Compound & Symmetry & Case & Theory & Result \\
\hline
WCu4 & C2/m & - & HSE06 & calculated band gap 0.00 eV \\
ordered Hf0.5Ti1.5Pd & P4mm & - & r²SCAN & heat of formation -0.47 eV/atom \\
Nb3W3Mo & Cm & Mo_Nb^{0} (site 2 of 3), 28-atom host supercell & GGA-PBEsol & density of states within about 0.4 eV of the Fermi energy 0.570 states/eV per atom \\
Ag4Au4Al & Cm & - & HSE12 & cell volume per atom 17.3 A^3/atom \\